Calculated properties

Compound, Symmetry, Method, Remark, Formation energy [eV/atom]
GePb2C2Sn, "Imm2, #44", DFT-r2SCAN, doubtful: it includes the strain energy of another functional's geometry, 0.94
K6CTe, "P-6m2, #187", DFT-r2SCAN, doubtful: it includes the strain energy of another functional's geometry, 0.20